formula  case  theory  remark  result
gaseous HfI3  10 Pa diluted in 100 Pa N2  unimolecular rate theory on ωB97M(2)//PBE0-D3(BJ)  the same calculation in ωB97M-V missed its lab check on main-group rates  log₁₀ k_uni,tot (s⁻¹), upper bound for one-step decomposition at T = 100 °C -35.1; log₁₀ k_uni,tot (s⁻¹), upper bound for one-step decomposition at T = 200 °C -25.0; log₁₀ k_uni,tot (s⁻¹), upper bound for one-step decomposition at T = 300 °C -18.6; log₁₀ k_uni,tot (s⁻¹), upper bound for one-step decomposition at T = 400 °C -14.1
gaseous CHCCHCCO  10 Pa diluted in 100 Pa N2  unimolecular rate theory on r2SCAN-D4//PBE0-D3(BJ)  the same calculation in ωB97M-V missed its lab check on main-group rates; faster routes may be missing  log₁₀ k_uni,tot (s⁻¹), upper bound for one-step decomposition at T = 100 °C -26.8; log₁₀ k_uni,tot (s⁻¹), upper bound for one-step decomposition at T = 200 °C -17.6; log₁₀ k_uni,tot (s⁻¹), upper bound for one-step decomposition at T = 300 °C -11.6; log₁₀ k_uni,tot (s⁻¹), upper bound for one-step decomposition at T = 400 °C -7.4; temperature giving an upper bound of 0.01 s⁻¹ on the total first-order rate constant for one-step unimolecular decomposition 600 °C